First-principles data

## HfFeGe in P-62m
r²SCAN results
electron occupation of the 5d subshell per hafnium atom: 3.2
DOS-weighted average of E − EF over occupied Hf 5d states: -2.56 eV
electron occupation of the 3d subshell per iron atom: 6.8
DOS-weighted average of E − EF over occupied Fe 3d states: -2.19 eV
electron occupation of the 4s subshell per germanium atom: 1.3
DOS-weighted average of E − EF over occupied Ge 4s states: -9.62 eV

## K3Cr3TiO8 in R-3m
r2SCAN+U results
electron occupation of the 2p subshell per oxygen atom: 5.0
VBM-referenced center of mass of the occupied O 2p partial DOS: -3.14 eV

## BaAg2Bi2O6 in C2/m
r²SCAN results
electron occupation of the 4d subshell per silver atom: 9.7
DOS-weighted average of E − EF over occupied Ag 4d states: -3.12 eV
electron occupation of the 5p subshell per barium atom: 5.9
DOS-weighted average of E − EF over occupied Ba 5p states: -11.94 eV
electron occupation of the 6s subshell per bismuth atom: 1.5
DOS-weighted average of E − EF over occupied Bi 6s states: -9.36 eV

## K2RuONBr5 in Pnma
r2SCAN+rVV10 results
electron occupation of the 2p subshell per nitrogen atom: 2.6
VBM-referenced center of mass of the occupied N 2p partial DOS: -8.06 eV
electron occupation of the 4p subshell per bromine atom: 5.5
VBM-referenced center of mass of the occupied Br 4p partial DOS: -1.88 eV

## TiRhSn in P6_3/mmc
r²SCAN results
electron occupation of the 5p subshell per tin atom: 2.9
DOS-weighted average of E − EF over occupied Sn 5p states: -3.73 eV

## Cu13Si2 in P-1
r²SCAN results
electron occupation of the 3d subshell per copper atom: 9.8
DOS-weighted average of E − EF over occupied Cu 3d states: -3.36 eV
electron occupation of the 3p subshell per silicon atom: 3.4
DOS-weighted average of E − EF over occupied Si 3p states: -4.73 eV

## MnCo3Ge2 in P-3m1
r²SCAN results
electron occupation of the 4p subshell per germanium atom: 3.1
DOS-weighted average of E − EF over occupied Ge 4p states: -4.80 eV

## Sr3ZnSi2 in P2_1/c
r²SCAN results
electron occupation of the 3d subshell per zinc atom: 10
VBM-referenced center of mass of the occupied Zn 3d partial DOS: -7.03 eV
electron occupation of the 3p subshell per silicon atom: 4.3
VBM-referenced center of mass of the occupied Si 3p partial DOS: -0.97 eV